Computed values

Calculations on the (100) face of GaPd2Sr2 (C2/c, no. 15) (film 9.8 angstroms in thickness) with DFT-HSE06 yield a vacuum work function of 2.67 eV.
With DFT-r2SCAN, we obtain for the O_Cl defect (4-fold site) in BiAgRb2Cl6 (I4/m, no. 87) (sublattice concentration 1/18) a unit cell dimension a of 7.280 Å, a lattice parameter c of 10.98 Å, a doped-site bond distance d_avg, averaged over the 2 nearest neighbours of 2.103 Å and an atomic volume change ΔΩ/Ω0 of -3.687 %.
Calculations on the Ir_V defect in B2 RuV (Pm-3m, no. 221) (sublattice concentration 1/16) with r2SCAN+SOC yield an average DOS within approximately ±0.4 eV of the Fermi level of 1.141 states/eV per atom.
Calculations on ordered Mg0.8Zn0.2Se (I-4m2, no. 119) with DFT-r2SCAN yield a volume of 25.5 Å³ per atom.
Calculations on the (100) surface of Rb2PBr5 (I4mm) (7.7 Å film) with DFT-r2SCAN yield a calculated band gap of 3.06 eV.
Calculations on the (11-20) surface of Ti2AgAl3 (P3m1) (7.3 Å film) with DFT-r2SCAN yield an average DOS within approximately ±0.2 eV of the Fermi level of 0.757 states/eV per atom.
With rev-vdW-DF2, we obtain for a two-dimensional crystal of Sn2HfS6 (C2/m, no. 12) (2-layer) an E_vac − E_CBM of 5.85 eV.
With DFT-r2SCAN, we obtain for the (001) surface of Ti2As (I4/mmm) (14.1 Å film) a vacuum work function of 3.12 eV.
With DFT-HSE06, we obtain for Bi substituting for Ge in HfTi2GeO8 (Pmm2) (1 in 4) a calculated largest energy gap near the Fermi level of 1.256 eV, a calculated gap between the highest occupied and lowest unoccupied levels of 0.978 eV, a net magnetic moment of the simulation cell (spin only) of 1 μ_B and a largest atomic spin magnetic moment of 0.213 μ_B.
With DFT-HSE06, we obtain for substitutional vanadium on the Cu site in CuBC4N4 (P-43m, no. 215) (sublattice concentration 1/4) (remark: doubtful: the cell's symmetry or starting geometry may have kept it from a lower structure) a calculated gap between the highest occupied and lowest unoccupied levels of 0.513 eV.
Calculations on PdRh2La2 (Immm, no. 71) with DFT-PBEsol yield an average DOS within approximately ±0.2 eV of the Fermi level of 0.457 states/eV per atom, an isotropic shear modulus μ (Hill approximation) of 19.66 GPa, a polycrystalline Young's modulus (Hill) of 55.63 GPa, a polycrystalline Poisson's ratio ν (Hill average) of 0.415, a vL (polycrystal) of 3.790 km s⁻¹ and a polycrystalline transverse sound velocity of 1.447 km s⁻¹.
With optPBE-vdW, we obtain for the neutral v_Tl defect (6-fold site) in Tl3Cs2Br5 (C2/m, no. 12) (30-site supercell, all Δμ = 0 relative to the elemental phases) (remark: doubtful: it includes the strain energy of another functional's geometry) an energy of formation of 2.43 eV.